compound, theory, remark, reaction energy (each species adsorbed separately) [eV]
Cp_ad → CHCHCHCHCH_ad reaction on the (0001) face of Ru, RPBE//rev-vdW-DF2, not checked against measurements, 0.03
CH3CCHC(CH2)O* → CH2CCHC(CH2)O* + H* on Mo(110), RPBE//rev-vdW-DF2, not checked against measurements, -0.09